Simulation summary

r²SCAN+rVV10 gives SiH4(ads) on dehydrated amorphous SiO2, 1.4 free OH per 100 Å², strained Si exposed (coverage 0.69 per nm², intact) (remark: one small patch, and a learned potential made the glass; the surface is metastable, as it has a lower form; at best metastable, as a reacted form is lower in r2SCAN+rVV10) a net QTAIM charge of the adsorbate of 0.01 e and an adsorption-induced vacuum level shift of 0.10 eV.
r²SCAN+rVV10 gives AlCl3 on Si(111) terminated by one H atom per surface Si atom (coverage 0.87 per nm², intact) a min. d(Al–H), adsorbate Al to surface H of 1.83 Å and a largest change in Al-Cl bond length on adsorption of 0.026 Å.
RPBE on rescaled r²SCAN geometries predicts that interstitial O in iridium monosilicide [Pnma] (under 1 bar each of H2O and H2, if no compound forms) (remark: not checked against measurements) has a common logarithm of the equilibrium O-to-host atom ratio in solid solution at 100 °C of -38.9, a common logarithm of the equilibrium O-to-host atom ratio in solid solution at 400 °C of -22.5 and a common logarithm of the equilibrium O-to-host atom ratio in solid solution at 800 °C of -14.8.
LC-ωPBE-D3(BJ)/SMD//B3LYP-D4 gives the aqueous cleavage of the Si-O bond of SiF3-OSi(OH)3 (a cluster model of SiO2) by water (3 further explicit waters, in pure water, associative path) (remark: this method missed its lab check) a Gibbs free energy of the reactant complex relative to the separated reactants at 25 °C of 11.5 kJ/mol, a Gibbs free energy of the first transition state (Si-O bond formation) relative to the separated reactants at 25 °C of 22.5 kJ/mol, a Gibbs free energy of the first intermediate (adduct) relative to the separated reactants at 25 °C of 6.6 kJ/mol, a ΔG(IM2) relative to isolated reactants (adduct, T = 25 °C) of 4.2 kJ/mol, a Gibbs energy ΔG of transition state 3 (hydrogen transfer step) with respect to infinitely separated reactants at 25 °C of 26.6 kJ/mol and an Int3 adduct free energy vs. free reactants (25 °C) of 27.0 kJ/mol.
RPBE//rev-vdW-DF2 gives the surface reaction CH2CH_ads → CH2_ads + CH_ads at the N/Ti-terminated (100) surface of TiN an activation energy (Ea) relative to the adsorbed reactant state of 2.52 eV.
r²SCAN on r²SCAN+rVV10 geometries predicts that a surface Ru atom (bonded to H and 9 Ru; 1.2 Å below the adsorbate-free surface's top heavy atom; one of 2 alike) beside intact adsorbed SiMe3(NHSiMe3) on Ru(0001) with one hcp-bound O atom per four top-layer Ru atoms (2×2 periodicity) (coverage 0.99 per nm²) has an initial-state Bader charge of Ru (no core hole) of 0.04 e and a Bader charge on core-ionised Ru, counting the hole's positive charge of -0.24 e.
CCSD(T)//ωB97X-D3(BJ) predicts that OH⁻ formation from Nb(OH)3 by gas-phase DEA with loss of neutral Nb(OH)2 (remark: not checked against measurements; a ground state's spin is unsure) has a minimum energy thermochemically required for the reaction at 0 K of 2.81 eV.
LAK on r²SCAN geometries predicts that In2O3 (Ia-3) with Ta on 3.12% of the In sites (9.5×10²⁰ cm⁻³) (periodic array of neutral dopants, site beside 6 O, at the undoped r2SCAN lattice, site symmetry 2, no spin-orbit coupling) (remark: the same calculation in HSE06 missed its lab check; another form is close in energy, and other methods may prefer it) has a calculated change in the gap between the host-like VBM and CBM on doping of 0.068 eV.
hybrid DFT (HSE06) predicts that polar orthorhombic (Pca21) ZrO2 with Lu on 6.25% of the cation sites and Ta on 6.25% of the cation sites (stress-free, one quasi-random Zr28Lu2Ta2O64 cell, single domain, axis 1 the long one and 3 along the polarization as counted from fluorite) (remark: not checked against measurements) has an elastic stiffness constant C11 of 341 GPa, an elastic stiffness constant C22 of 397 GPa, an elastic stiffness constant C33 of 390 GPa, an elastic stiffness constant C23 of 129 GPa, an elastic stiffness constant C13 of 98 GPa and an elastic stiffness constant C12 of 130 GPa.
r²SCAN on r²SCAN+rVV10 geometries predicts that one H2O molecule in La2O3 glass (at one cell's lowest site, centred 2.45 Å from the nearest atom of the undisturbed glass, closest contact H to O 1.51 Å) (remark: not checked against measurements; a learned potential made the glass; bonds of the glass change; for the intact gas, which may also react with the glass; the energy may include a settling of the glass) has an insertion energy (from the gas phase, negative when bound) of -0.70 eV.
DFT (r2SCAN) gives tetragonal (P42/nmc) ZrO2 co-doped with 9.38 at.% Y and 9.38 at.% V (cation basis) (stress-free, one quasi-random Zr26Y3V3O64 cell) (remark: not checked against measurements) a mean optical dielectric constant of 5.11.
ωB97M-V//ωB97X-D3(BJ) predicts that gaseous RuMeCl2 (name: dichloro(methyl)ruthenium) (remark: not checked against measurements; a ground state's spin is unsure) has an adiabatic ionisation energy of 9.22 eV.
rev-vdW-DF2 gives Al(CH3)2 on Al/Ni-terminated NiAl(110) with 6.4 preadsorbed CH per nm² (0.94 nm² cell) (remark: the layer has a lower arrangement that the search missed) a net atoms-in-molecules (AIM) charge of the adsorbate of 0.63 e, a change in work function due to adsorption of 0.08 eV and an ω_max of the adsorbate (harmonic) of 2999 1/cm.
RPBE//r²SCAN+rVV10 gives the reaction Br(g) → Br(surface) on Br adsorbed on clean Al(111), coverage 4.8 nm⁻² (0.83 nm² cell) (remark: r2SCAN+rVV10 missed its lab check; a rebuilt layer, which a real surface needn't reach) a mean differential reaction energy over the range from zero to this coverage of -2.56 eV.
ωB97M-V/C-PCM//B3LYP-D4 predicts that Si-N bond breaking by H2O (NH3-assisted, aqueous, Si3N4 cluster model Si(NH2)2F-NHSiH3) (3 further explicit waters, etchant at 1 mol/L, associative path) (remark: this method missed its lab check) has a Gibbs free energy of the fourth intermediate (adduct) relative to the separated reactants at 25 °C of 26.9 kJ/mol, a free-energy difference at 25 °C (fifth transition state, with Si–N cleavage, minus separated reactants) of 40.1 kJ/mol and a ΔG(separated reactants → product complex) at 25 °C of -37.5 kJ/mol.
DFT (r2SCAN) gives interstitial H in amorphous Ga-Zn-O with an Ga/Zn atomic ratio of 5/1 (charge -1, as a hydroxyl whose O is bonded to Ga at 1.89 Å, Ga at 1.89 Å, with the next O 1.61 Å from H) (remark: a learned potential made the glass; this method's wavenumbers just missed their lab check) an ω(O-H), harmonic stretch of 2963 1/cm, an O-H bond length of 1.001 Å and a Bader charge of H of 0.63 e.